Computed values

HfZnAlGe(101) surface (Pmmm)
functional: r2SCAN
surface energy σ: 1.05 J m-2

Cu6RuV8ReO32 (C2/m)
functional: r2SCAN+U+rVV10
remark: the magnetic order is undecided
highest magnetic moment on any atom: 1.42 μ_B
magnetization: 0.02 T
spin polarization ratio at the Fermi energy (absolute value): 97 %
magnetic energy difference ΔE = E_other − E_FM (lowest-energy other order): -0.8 meV per magnetic atom